First-principles data

clean (101̄0)-oriented AlN surface, C atom (in C2H6N; bonded to 2 H and N, and to N of the surface) of reacted Sn(NMe2)4 (split into C4H12N2Sn (on Al and N), C2H6N (on Al and N) and C2H6N (on Al)), coverage 0.59 × 10¹⁴ cm⁻² by PBEsol ΔSCF on r²SCAN+rVV10 geometries (remark: not checked against measurements; other products may be lower) -> C 1s core-level shift relative to C bonded to 3 H and N in gas-phase Sn(NMe2)4 0.72 eV
cubic RuSi [Pm3̄m], silver replacing silicon (AgSi) by r2SCAN -> QTAIM atomic charge q(Ag) -0.01 e, μ(Ag) 0 μB, relaxation volume ΔV_rel 4.7 Å3, shortest silver-ruthenium distance 2.64 Å, shortest silver-silicon distance 2.89 Å
ferroelectric orthorhombic HfO₂, hydrogen-titanium pair (Hᵢ–Ti_{Hf}), charge -3, spin 1, about C1 symmetry, nucleus: H with 2 Hf at 1.96 to 1.97 Å and 2 O at 2.15 to 2.17 Å, part of the defect, 2.62 Å from the atom with the most spin by r²SCAN on HSE06 geometries (remark: the electron may be partly the host's own) -> A_iso(¹H) -1.20 MHz, electron–nuclear dipolar coupling A_dip of ¹H (A∥ = A_iso + 2A_dip) 4.12 MHz, Voronoi atomic spin population ρ 0.021 electrons
the gas-phase protolysis Si(CH3)3(N(CH3)2) + CH3SH → Si(CH3)3(SCH3) + HN(CH3)2 by CCSD(T)//ωB97X-D3(BJ) -> enthalpy of reaction at 298 K -5.0 kJ/mol
Al(CH₃)₂Cl* → Al(CH₃)₂* + Cl* on F-precovered, Al-terminated Al₃Ta(110) (15.1 F/nm²), surface cell area 1.4 nm² by optB88-vdW//rev-vdW-DF2 (remark: the same calculation in rev-vdW-DF2 missed its lab check on clean surfaces' barriers; the surface itself rearranges; the layer rearranges into a lower form than its reference; the layer has a lower arrangement that the search missed; counts from the reactant's rearranged layer; the search may have missed a lower arrangement of the layer; may include a further rebuilding of the surface) -> activation barrier relative to the adsorbed reactant 0.04 eV
aqueous cleavage of the Si-H bond of Si-H on the dimer of a nine-atom cage cut from Si(100) and capped with H (a cluster model of silicon) by NH2O⁻, 3 additional explicit water molecules, 1 M etchant, associative mechanism by B3LYP-D4/C-PCM (remark: this method missed its lab check) -> Gibbs energy change at 25 °C on going from the structure at the foot of the ωB97M-V barrier to the one at its top 92.8 kJ/mol
CH₃OH* dissociation to CH₂OH* + H* on O/Ir(111) with 9.7 O atoms/nm², surface cell area 1.03 nm² by harmonic transition-state theory on r²SCAN+rVV10//rev-vdW-DF2 (remark: the same calculation in rev-vdW-DF2 missed its lab check on clean surfaces' barriers; the barrier may be too high, as the path starts above the reactants' lowest state; the layer rearranges into a higher form than its reference, and a lower one may exist; the search may have missed a lower arrangement of the layer) -> log10(reaction probability per collision from the gas) at 300 °C, site blocking by the layer ignored -8.0
shorted FeCAP made of (001)-oriented Pca21 ZrO₂ and W(110) electrodes, 8 cation planes thick, bcc W strained to fit the film, abrupt single-domain model, polarization counted from cubic fluorite, with 1/2 F added for each outermost cation at its top interface, at the bottom electrode by PBEsol on r²SCAN+rVV10 geometries (remark: the same calculation in r2SCAN+rVV10 missed its lab check; includes any change in the interface's bonding) -> electron barrier change ΔΦ_n upon polarization switching (away from the electrode minus toward it) -0.28 eV